compound & case & theory & remark & absolute ²H quadrupole coupling constant C_Q, averaged over 8 sites [MHz] & smallest absolute ²H quadrupole coupling constant C_Q among 8 sites [MHz] & largest ²H NMR quadrupolar coupling magnitude C_Q in a set of 8 sites [MHz] & ²H C_Q magnitude std. dev. (1σ, 8 sites) [MHz] \\
\hline
amorphous InGaZnO$_4$ with a low mass density of 4.75 g cm⁻³ & hydroxyl's H at an O vacancy holding two H (charge +2) & HSE06 on r2SCAN geometries & such values missed their lab check, which had only other elements; a learned potential made the glass; some sites include a lasting rearrangement of the glass & 0.277 & 0.186 & 0.307 & 0.041 \\